At the rVV10 level, Fe on the W site (Fe_W) in S4 Sn1 W1 (Cm) (1 out of 6) shows a D(E) averaged from about 0.4 eV below to about 0.4 eV above E_F of 0.388 states/eV per atom, a spin polarization around the Fermi energy of -0.75 %, a total spin moment per cell of 0.785 μB and a maximum site-projected spin moment of 1.186 μB.
At the DFT-PBEsol level, the (1 1 0) facet of Ga1 N1 Zr3 (Cmcm) (slab thickness = 6.4 Å) shows a D(E) averaged from about 0.2 eV below to about 0.2 eV above E_F of 1.020 states/eV per atom.
At the DFT-HSE06 level, InBiO2 (P63/mmc) shows a computed energy band gap of 0.00 eV.
At the r²SCAN+D3(BJ) level, Br2 Ca1 Cl1 Na1 (Cmcm) (remark: doubtful) shows a m_e* of 0.37 m0.
According to PET-OMat-S (machine-learned potential), Ru1 Sc1 Ta2 (Immm) has a lowest q = 0 optical phonon frequency ν_opt (minus sign if imaginary) of 130.1 1/cm.
At the DFT (LDA) level, ordered Ni3Si3.5Ge0.5 (Pm) shows a D(E) averaged from about 0.4 eV below to about 0.4 eV above E_F of 0.323 states/eV per atom.
At the DFT-PBEsol level, the (1 1 0) facet of full-Heusler TiCo2Ge (slab thickness = 6.1 Å) shows a vacuum work function of 4.41 eV.
At the TASK level, In on the Mo site (In_Mo) in wolframite-type MgMoO4 (1 out of 4) shows a total spin moment per cell of 3 μB and a maximum site-projected spin moment of 0.750 μB.
According to DFT-r2SCAN, Fe13CoIr2 (P4/mmm) has a total magnetic moment per atom of 2.44 μB per atom.
According to r²SCAN+D3(BJ)-ATM, a neutral vacancy on the Ag sublattice (V_Ag) (site 1 of 2) in Ag2 Br6 Na1 Sb1 (R3) (30-atom cell, μ_i = μ_i(pure element)) has a ΔE_f of 1.06 eV.
At the DFT-r2SCAN level, a neutral Sn vacancy (site 1 of 4) in La3Co2Sn7 (P2/m) (24-atom cell) shows a D(E) averaged from about 0.4 eV below to about 0.4 eV above E_F of 0.616 states/eV per atom.
According to DFT-HSE06, a neutral vacancy on the Y sublattice (V_Y) (14-fold site) in Fe1 In2 Y6 (P-62m) (27 atoms per supercell) has a D(E) averaged from about 0.4 eV below to about 0.4 eV above E_F of 0.648 states/eV per atom, a spin polarization around the Fermi energy of 2.58 %, a total spin moment per cell of 3.223 μB and a maximum site-projected spin moment of 3.056 μB.